First-principles data

Q: What does PBE+D3 give for the (11-20) surface of MgZnO2 in P3m1 (9.9 Å film) (remark: doubtful: it includes the strain energy of another functional's geometry)?
A: The surface energy is 1.57 J m-2.